DFT results

At the PET-OMAD-S (machine-learned potential) level, TiAg2In (P4mm, #99) shows a compression modulus of 104 GPa.

At the HSE06 level, InGa3P2Sb2 (Pm) shows a lowest optical phonon frequency at Γ (imaginary shown as negative) of 26.11 cm-1.

At the r²SCAN+D3(BJ) level, silicon phosphide (P-3m1, #164) (+2% biaxial strain in the (0001) plane, other dimensions held) shows a mean nearest-neighbour distance of 2.281 angstrom, a minimum first-shell distance around P of 2.281 angstrom and a longest P–neighbour distance in the first coordination sphere of 2.281 angstrom.

At the HSE06 level, Te2SeSO8 (Cm) (+3% biaxial strain in the (010) plane, other dimensions held) shows a calculated direct band gap of 4.433 eV.